Y3Rh2Pd (P4/mmm) was studied in r2SCAN meta-GGA, where its modulus of rigidity equals 31.4 GPa, its modulus of elasticity equals 86.1 GPa, its Poisson ratio equals 0.37, its crystallographic density Dx equals 7.85 g/cm^3, its bulk modulus under hydrostatic loading equals 109 GPa and its A^U equals 0.27.
Within r2SCAN meta-GGA, Zr6As2N (C2/m) is found to have a second-order elastic constant C11 of 202 GPa, a second-order elastic constant C12 of 101 GPa, a second-order elastic constant C13 of 97.4 GPa, a second-order elastic constant C22 of 232 GPa, a second-order elastic constant C23 of 109 GPa and a second-order elastic constant C33 of 225 GPa.
ScOsB2 (Pnma) was studied in r2SCAN meta-GGA, where its unscreened plasma energy of the conduction electrons equals 2.09 eV, its unscreened plasma energy (minimum over polarisation directions) equals 1.94 eV, its ħω of the lowest plasmon equals 22.63 eV, its solar absorptance at zero transmittance equals 50 %, its visible light transmittance of a 10 nm film equals 24 % and its width of the hyperbolic frequency range equals 0.00 eV.
Within r2SCAN+rVV10, NaTl2Br3 (Immm) is found to have a mean Bader atomic volume of sodium of 10.1 Å^3, a mean Bader atomic volume of thallium of 32.1 Å^3 and a mean Bader atomic volume of bromine of 40.0 Å^3.
Cs2AgCaCl6 (P4/mmm) was studied in r2SCAN+rVV10, where its V/N equals 28.9 Å3/atom.
Within HSE06 hybrid DFT, CrV2(PO4)3 (C2/c) is found to have a largest sphere-integrated Cr moment magnitude of 2.53 Bohr magnetons and a largest sphere-integrated V moment magnitude of 1.49 Bohr magnetons.
Y2Ru5InB2 (P4/mbm) was studied in r2SCAN meta-GGA, where its product of resistivity and electron mean free path along the least favourable axis equals 21.3 ×10⁻¹⁶ Ω m².
cubic Rb2Te was studied in r2SCAN+rVV10, where its dNN(Rb–Te) equals 3.67 Å.
Within r2SCAN meta-GGA, In5Pb3 (P4/mmm) is found to have an ε″ (interband, 3 eV) of 8.1 and an ε″ (interband, 5 eV) of 1.3.
Sr2IrZn2 (C2/m) was studied in r2SCAN meta-GGA, where its Sr 4d contribution to N(EF) in states per eV per Sr atom equals 0.49, its Ir 5d contribution to N(EF) in states per eV per Ir atom equals 0.37 and its Zn 3d contribution to N(EF) in states per eV per Zn atom equals 0.008.
Within r2SCAN meta-GGA, Sc3Bi (I4/mmm) is found to have a wavelength of the reflectance dip of 430 nm and a reflectivity at the dip of 41 %.
Within r2SCAN meta-GGA, Ba3PtAg (Cmmm) is found to have a total DOS at the Fermi energy calculated with SOC of 0.50 per eV per atom.
Mg3Cr2Al18 (Fd-3m) was studied in r2SCAN meta-GGA, where its saturation magnetisation μ_0M_s equals 0.090 T and its spin polarization P at the Fermi energy equals 1 %.
Cu2Br13 (P-1) was studied in HSE06 hybrid DFT, where its calculated minimum direct energy gap equals 0.50 eV.
Within r2SCAN meta-GGA, Cu5Au4 (P-1) is found to have a V/N of 14.3 Å3/atom.
C12H14N2O2S2 (P-1) was studied in r2SCAN+rVV10 shifted to the HSE06 gap, where its threshold energy for direct absorption of 1 per micrometer equals 3.71 eV, its calculated absorption onset relative to the band gap equals 0.01 eV, its threshold energy for direct absorption of 10 per micrometer equals 3.75 eV, its α at 589 nm (direct transitions only) equals 0.00 per μm and its η_max of an ideal 0.5 μm thick solar cell (direct transitions only) equals 0.5 %.
Within r2SCAN meta-GGA, Tl3AuO6 (P-1) is found to have a 6s orbital population per Tl atom (occupied states) of 0.8, a Tl 6s-band center vs. EF (occupied states) of -5.34 eV, a 6p orbital population per Tl atom (occupied states) of 0.7, a Tl 6p-band center vs. EF (occupied states) of -3.17 eV, a 5d orbital population per Au atom (occupied states) of 8.8 and an Au 5d-band center vs. EF (occupied states) of -3.83 eV.
Within r2SCAN shifted to the HSE06 gap, PtAs2 (Pa-3) is found to have a static refractive index n(0) of 4.59, an electronic part of the relative permittivity (εel) of 21.1, a refractive index n (λ = 589 nm) of 6.07, a threshold energy for direct absorption of 1 per micrometer of 1.44 eV, a calculated absorption onset relative to the band gap of 0.83 eV and a threshold energy for direct absorption of 10 per micrometer of 1.54 eV.
Within r2SCAN+rVV10, Sr2AgBi (P4/mmm) is found to have an electric field gradient Vzz at Bi of -16.1 ×10²¹ V/m², an asymmetry parameter η of the Bi EFG tensor of 0.00, a magnitude of CQ(Bi) of 165 MHz and a highest nuclear quadrupole resonance frequency of bismuth of 27.4 MHz.
Within r2SCAN shifted to the HSE06 gap, Na3O(NO2) (I4cm) is found to have a calculated absorption onset relative to the band gap of 0.01 eV, a threshold energy for direct absorption of 10 per micrometer of 2.44 eV, an α at 589 nm (direct transitions only) of 0.00 per μm and a η_max of an ideal 0.5 μm thick solar cell (direct transitions only) of 12.5 %.
Within r2SCAN meta-GGA, Sr2PtInO6 (P21/c) is found to have a mean Bader atomic volume of strontium of 15.9 Å^3, a mean Bader atomic volume of platinum of 11.7 Å^3, a mean Bader atomic volume of indium of 11.1 Å^3 and a mean Bader atomic volume of oxygen of 12.9 Å^3.
V4FeRh4 (I4/mmm) was studied in r2SCAN meta-GGA, where its E_form equals -0.28 eV/atom.
DyIr3B2 (P6/mmm) was studied in r2SCAN meta-GGA, where its wavelength of the reflectance dip equals 690 nm and its reflectivity at the dip equals 51 %.
Within r2SCAN meta-GGA, Ca6ZnGa5 (Cmmm) is found to have a N(EF) of 0.45 per eV per atom.
Within r2SCAN meta-GGA, stannite Cu2MnSnSe4 is found to have a 5p orbital population per Sn atom (occupied states) of 2.0, a 4p orbital population per Se atom (occupied states) of 4.8 and an occupied Se 4p band center relative to the valence band maximum of -3.67 eV.
Within r2SCAN shifted to the HSE06 gap, LiAgPuS3 (P21/m) is found to have a refractive index at 589 nm in a direction 16° from the a axis of 2.53, a refractive index nb at 589 nm of 2.62 and a principal refractive index at 589 nm (axis inclined 11° to c) of 3.07.
silver subfluoride (Ag2F) (P-3m1) was studied in r2SCAN meta-GGA, where its electric field gradient Vzz at Ag equals -4.79 ×10²¹ V/m², its asymmetry parameter η of the Ag EFG tensor equals 0.00, its electric field gradient Vzz at F equals 5.54 ×10²¹ V/m² and its asymmetry parameter η of the F EFG tensor equals 0.00.
HfZn2Ge2 (Cmcm) was studied in r2SCAN meta-GGA, where its 5d orbital population per Hf atom (occupied states) equals 3.4, its Hf 5d-band center vs. EF (occupied states) equals -3.24 eV, its 3d orbital population per Zn atom (occupied states) equals 10, its Zn 3d-band center vs. EF (occupied states) equals -8.47 eV, its 4s orbital population per Ge atom (occupied states) equals 1.4 and its Ge 4s-band center vs. EF (occupied states) equals -9.28 eV.
C2H12FN6O3P (Cm) was studied in r2SCAN+rVV10, where its E_form equals -0.80 eV/atom.
ErBiCl6 (C2) was studied in HSE06 hybrid DFT (remark: 4f levels left out), where its calculated minimum direct energy gap equals 5.08 eV.
Zr2FeSi (Amm2) was studied in r2SCAN meta-GGA, where its mean Bader atomic volume of zirconium equals 15.4 Å^3, its mean Bader atomic volume of iron equals 18.8 Å^3 and its mean Bader atomic volume of silicon equals 21.6 Å^3.
Ba2SrPd4Bi3 (P-4m2) was studied in r2SCAN+rVV10, where its wavelength of the reflectance dip equals 520 nm and its reflectivity at the dip equals 38 %.